Within r2SCAN+rVV10, VNbS₃ (space group P6̄m2, hexagonal) is found to have a formation energy from the elements of -1.19 eV per atom. Sn₃HfO₅ (space group Pca2₁, orthorhombic) was studied in r2SCAN+rVV10, where its formation energy from the elements equals -2.22 eV per atom. Sn₂Ir₃Mn (space group C2/m, monoclinic) was studied in DFT (r2SCAN), where its formation energy from the elements equals -0.16 eV per atom. Within DFT (r2SCAN), Al₄Co₈Fe₃Zr (space group P4/mmm, tetragonal) is found to have a formation energy from the elements of -0.39 eV per atom. LiSnBr3 (space group R3c) was studied in r2SCAN+rVV10, where its formation energy from the elements equals -1.17 eV per atom. Within hybrid DFT (HSE06), LiLa2MoO6 (space group P21/c) is found to have a formation energy from the elements of -2.85 eV per atom. Zr₅O₃ (space group P6̄2m, hexagonal) was studied in DFT (r2SCAN), where its formation energy from the elements equals -2.12 eV per atom. Within DFT (r2SCAN), BeCdO₂ (space group P4₁2₁2, tetragonal) is found to have a formation energy from the elements of -2.00 eV per atom. Within r2SCAN+U+rVV10, ThCoCl₆ (space group P4₂/mcm, tetragonal) is found to have a formation energy from the elements of -1.80 eV per atom. Within DFT (r2SCAN), zinc blende Ge₀.₅Si₀.₅ is found to have a formation energy from the elements of 0.01 eV per atom. PtAg₄Se₃ (space group C2/m, monoclinic) was studied in r2SCAN+rVV10, where its formation energy from the elements equals -0.04 eV per atom. Within DFT (r2SCAN), RuZrO₄ (space group I4₁/amd, tetragonal) is found to have a formation energy from the elements of -2.25 eV per atom. PtBa₂O₂ (space group I4/mmm, tetragonal) was studied in DFT (r2SCAN), where its formation energy from the elements equals -2.18 eV per atom. Within hybrid DFT (HSE06), CoSrO₂F (space group P2₁, monoclinic) is found to have a formation energy from the elements of -2.47 eV per atom. Within r2SCAN+rVV10, W₂ZrO₇ (space group Pc, monoclinic) is found to have a formation energy from the elements of -2.68 eV per atom. Within DFT (r2SCAN), ZnNi₅ (space group Pmmn, orthorhombic) is found to have a formation energy from the elements of -0.04 eV per atom. Pd₂NiCa (space group P4/mmm, tetragonal) was studied in DFT (PBEsol), where its formation energy from the elements equals -0.24 eV per atom. molybdenum pentaboride (MoB₅) (space group Pmma, orthorhombic) (no spin) was studied in DFT (r2SCAN), where its formation energy from the elements equals -0.15 eV per atom. Within DFT (r2SCAN), Cr₃Li₂Si₃ (space group P6₃/mcm, hexagonal) is found to have a formation energy from the elements of -0.08 eV per atom. Ni₂SiTe₄ (space group P2₁/m, monoclinic) was studied in r2SCAN+rVV10, where its formation energy from the elements equals -0.17 eV per atom. Within DFT (r2SCAN), Sr5Mo3O12 (space group P21/c) is found to have a formation energy from the elements of -2.68 eV per atom. Within r2SCAN+rVV10, Mn2RhH4Br (space group P-4m2) is found to have a formation energy from the elements of -0.18 eV per atom. ScVN2 (space group R-3m) was studied in DFT (r2SCAN), where its formation energy from the elements equals -1.71 eV per atom. Within r2SCAN+U, RuCo₂BaO₅ (space group Cm, monoclinic) is found to have a formation energy from the elements of -1.69 eV per atom. Within DFT (r2SCAN), Fe₂NbC₂ (space group P3̄m1, trigonal) is found to have a formation energy from the elements of -0.05 eV per atom. NaMoO2 (space group C2/m) was studied in hybrid DFT (HSE06), where its formation energy from the elements equals -1.74 eV per atom. Sr3In2N4 (space group C2/m) (no spin) was studied in DFT (r2SCAN), where its formation energy from the elements equals -0.56 eV per atom. SrNb (space group P21/c) was studied in DFT (r2SCAN), where its formation energy from the elements equals 0.06 eV per atom. TiInC (space group P21/m) was studied in DFT (r2SCAN), where its formation energy from the elements equals -0.63 eV per atom. Within DFT (r2SCAN), Fe2CoB2 (space group P4/mbm) is found to have a formation energy from the elements of -0.24 eV per atom. Within DFT (r2SCAN), Ge2TcO6 (space group P-31m) is found to have a formation energy from the elements of -1.71 eV per atom. Within DFT (r2SCAN), La3Sn (space group I-4) (no spin) is found to have a formation energy from the elements of -0.52 eV per atom.